Simulation summary

Ti2Nb3WN6 (titanium niobium tungsten nitride) (P3m1, No. 156) / PBEsol / volume: 10.0 Å³/atom
Rb3TaSe4 (rubidium tantalum selenide) (I-42m, No. 121) / PBE / volume: 46.9 Å³/atom
Pd2IrPtGe4 (Pm) / MACE-MPA-0 (machine-learned potential) / volume: 16.4 Å³/atom
TaWAl intermetallic (P-6m2, No. 187) / PET-OMat-S (machine-learned potential) / volume: 17.0 Å³/atom
ZnMn2Te3 (zinc manganese telluride) (P-3m1, No. 164) / PBE / volume: 24.0 Å³/atom
HgPtAs (mercury platinum arsenide) (P4/nmm, No. 129), at 1.5 GPa / MACE-MPA-0 (machine-learned potential) / volume: 19.3 Å³/atom
PbSbS2Br (C2/m, No. 12) / WC / volume: 28.1 Å³/atom
BaCuHfO4 (I4mm), at 8 GPa / PBEsol / volume: 12.5 Å³/atom